Crystal  Space group  Method  Result
CsNa₂NbS₄  I4̄2m  GW (G0W0@r2SCAN)  theoretical band gap 4.01 eV
SrZn₄  I4/mmm  r²SCAN  formation energy -0.24 eV per atom
Li₃AgSe₂  Ibam  HSE06  formation energy -1.07 eV per atom
CsIn6Sn  R-3m  r²SCAN  volume 34.0 Å³ per atom
ordered GeTe₀.₅Se₀.₅  P6₃mc  r2SCAN with independent particles and G0W0's gap  electronic permittivity by independent particles 18.60; spread of the onset of absorption between polarisations 0.01 eV; limiting solar efficiency of a film 500 nm thick 6.5 %
monoclinic Pb₃(PO₄)₂  C2/c  HSE06  theoretical band gap 4.83 eV
AgCuI₂  Pccm  r²SCAN  density-of-states mass of the electrons 0.24 mₑ; electron mass in the lightest direction 0.24 mₑ; electron mass in the heaviest direction 0.25 mₑ; electrons' distance to the next band at their edge 1.31 eV; density-of-states mass of the holes 1.45 mₑ; hole mass in the lightest direction 0.95 mₑ
NbO₂F  Cc  r²SCAN  formation energy -3.06 eV per atom